HSE06 predicts that a three-N-backbonded Ga dangling bond plus SH near the interface between SiO2 and the polar faces of GaN (0.7 Å into the GaN from interface 1, the Ga face, (0001), of GaN against SiO2) (remark: one site in one model; the passivant also bonds to other atoms; its depth differs with its charge) has a total spin magnetisation in charge state 0 of 0.00 Bohr magnetons.